GGA-PBE predicts that NaLiBaSrH6 in I-4m2 has a NaLiBa2H6–NaLiSr2H6 mixing energy (Fm-3m endmembers as reference) of 4.312 meV per atom.
GGA-PBEsol predicts that a P(Si) center in SiGe in Pmma, No. 51 (1-in-16 replacement) has an a of 3.914 Å, a cell parameter along the b axis of 3.920 Å, a length of lattice vector c of 5.555 Å, a ⟨d⟩ from the doped site to its 4 NNs of 2.378 Å and a volume change per atom of -0.635 %.
GGA-PBEsol gives the (11-20) surface of CoNiCu in P3m1 (4.9 Å film) a net spin moment of 0.84 μ_B/atom.
GGA-PBEsol gives RuNiAl3(100) surface in I4mm, No. 107 (9.2-Å-thick slab) a surface energy σ of 2.51 J m⁻².
GGA-PBE gives AuCoAs2 in P-3m1, No. 164 a bulk elastic modulus of 110 GPa.
HSE06@PBE gives a two-dimensional crystal of α-lead(II) oxide (2L) an ionisation energy of 5.02 eV.
GGA-PBEsol gives the (001) surface of α-MoSi2 in I4/mmm (3.9 Å film) a surface energy σ of 2.58 J m⁻².
GGA-PBEsol gives a neutral V(Ge) center (next to 2 S and 3 Se) in a sheet of Ge4SSe3 (supercell size: 32 atoms) an electron work function of 4.81 eV.
GGA-PBE gives PdNiIn3(11-20) surface in P3m1, No. 156 (8.9-Å-thick slab) an electron work function of 4.12 eV.
PBE0 gives a neutral Te(S) center (site 4 of 4) in CdZn4S4Te in Cm, No. 8 (supercell size: 30 atoms) a calculated maximum bandgap in the neighbourhood of the Fermi energy of 1.847 eV and a calculated electronic gap between occupied and empty levels of 1.847 eV.
GGA-PBE predicts that Ba2SrHfTi2O9 in P3m1 has an E_f of -3.22 eV atom⁻¹.
r²SCAN gives Si7Ge in Cm, No. 8 an a of 14.37 Å, a cell parameter along the b axis of 3.849 Å, a length of lattice vector c of 6.661 Å and a lattice parameter β (conventional cell) of 117.6 degrees.